DFT results

| Compound | Symmetry | System | Functional | Remark | Result |
|---|---|---|---|---|---|
| rhombohedral YRhH6 | R-3m, no. 166 | - | HSE06 | without LO-TO splitting | highest-frequency Γ mode without LO–TO splitting 2084 1/cm |
| tetragonal ScTaO4 | I4_1md, no. 109 | lattice fixed to that of GaTaO4 | r²SCAN | - | mean nearest-neighbour distance 1.935 Å; Sc-site bond length averaged over the 6 nearest neighbours 2.027 Å |
| cubic CaMgAgY | F-43m, no. 216 | uniaxial strain ε = +2.4% along [110] | MS2 | - | electronic density of states near the Fermi level (within about 0.2 eV) 0.783 states/eV per atom; Fermi-surface average of vF 4.228 10⁵ m/s |
| tetragonal Ta2Rh | I4/mcm, no. 140 | lattice fixed to that of Ta2Co | r²SCAN | - | electronic density of states near the Fermi level (within about 0.2 eV) 0.565 states/eV per atom; direction-averaged Drude plasma frequency 3.537 eV; unscreened plasma energy in the basal plane 3.418 eV; Drude plasma energy ħω_p along the c axis 3.766 eV; (ρλ)_avg over directions 14.79 10⁻¹⁶ Ω m²; ρ0λ within the basal plane 15.61 10⁻¹⁶ Ω m² |
| orthorhombic ZnSiN2 | Pna21 | - | r²SCAN | without LO-TO splitting | highest-frequency Γ mode without LO–TO splitting 946 1/cm |
| orthorhombic Al2Ga2SbAs3 | Pmm2, no. 25 | - | DSH | - | calculated energy band gap 1.33 eV |
| monoclinic Sr2MgAlIn2 | Cm, no. 8 | - | LDA | - | electronic density of states near the Fermi level (within about 0.4 eV) 0.466 states/eV per atom |
| trigonal In2Ga2As3Sb | P3m1, no. 156 | pressurized to 1.5 GPa | PBEsol | without LO-TO splitting | highest-frequency Γ mode without LO–TO splitting 251 1/cm |